crystal	space group	system	theory	remark	m_e* [mₑ]
TiSi2O6	No. 21	-	GGA-PBEsol	doubtful	3.17
Al6GaN7	No. 160	at 10 GPa	GGA-PBEsol	-	0.38
HfSnSeS3	-	sheet, -1.6% uniaxial strain in its plane, at right angles to a shortest lattice vector	revPBE	doubtful: the gap is so narrow that the bands may be inverted	0.32
Al2LuScO6	No. 14	-	rVV10	-	0.46
PbBi2Se4	-	sheet, +2% uniaxial strain in its plane, at right angles to a shortest lattice vector	GGA-PBEsol	-	0.11
Pd3Rb2S4	No. 70	-	LAK	-	1.04
TiZrPb2O6	No. 8	-	LDA+U	-	0.34
SiBr4	No. 14	at 1.5 GPa	rev-vdW-DF2	-	0.57
Ba3Ti2O7	Fmm2	-	r²SCAN	-	1.02
GaScAl2O6	I-42m	-	GGA-PBEsol	-	0.68
Hf3ZrO8	P1	-	r²SCAN	-	1.98
Zn5Mg3S4Se4	No. 6	-0.75% uniaxial strain along [010]	PBE+D3	-	0.16